First-principles data

* RhZrLiSi (space group F-43m): hybrid DFT (HSE06) lowest optical phonon frequency at Γ (imaginary shown as negative) 213.5 cm^-1
* HfTaCoSi2 (space group I-4m2): SevenNet-0 (machine-learned potential) lowest optical phonon frequency at Γ (imaginary shown as negative) 84.27 cm^-1
* Sn₇C₃ (space group Cm): PET-OMAD-S (machine-learned potential) lowest optical phonon frequency at Γ (imaginary shown as negative) 35.02 cm^-1
* TiTe₃Se (space group Ama2): SevenNet-l3i5 (machine-learned potential) lowest optical phonon frequency at Γ (imaginary shown as negative) 45.93 cm^-1
* AgGdOTe (space group P4/nmm): DFT (PBEsol) lowest optical phonon frequency at Γ (imaginary shown as negative) 44.25 cm^-1
* CrRh2S4 (space group Fd-3m): vdW-DF2 lowest optical phonon frequency at Γ (imaginary shown as negative) 73.17 cm^-1
* SbAlAs2 (space group P3m1): MACE-MPA-0 (machine-learned potential) lowest optical phonon frequency at Γ (imaginary shown as negative) 36.81 cm^-1
* Pt₂Mg (space group Pnma): hybrid DFT (HSE06) lowest optical phonon frequency at Γ (imaginary shown as negative) 62.10 cm^-1